Simulation summary

compound & symmetry & system & method & result & lab value \\
\hline
Bi2Ti4O11 & C2/m & - & r²SCAN & theoretical largest spacing between adjacent energy levels near the Fermi level 2.505 eV; theoretical ε(lowest unoccupied) − ε(highest occupied) 2.505 eV & Bi2Ti4O11 (monoclinic, C2/c): optical gap = 3.24 eV (powder, UV-Vis diffuse reflectance) \\
hexagonal titanium cobalt silicide (TiCoSi) & P$\bar{6}$2m & Co-site Fe (Fe$_{\mathrm{Co}}$), 1 of 9 replaced & MACE-MPA-0 (machine-learned potential) & substitution energy 0.10 eV & - \\
tetragonal Ba$_3$O$_5$Si & I4/mcm & Ba-site Na (Na$_{\mathrm{Ba}}$) (10-fold site), 1 of 12 replaced & GGA-PBEsol & total magnetization of the cell 1 Bohr magnetons; maximum spin magnetic moment on a single atom 0.230 Bohr magnetons & - \\
La4Te7 & Cmm2 & I substituting for Te (5-fold site), 1 in 21 & BEEF-vdW & DOS within ~0.4 eV of E$_F$ 0.232 states/eV per atom & - \\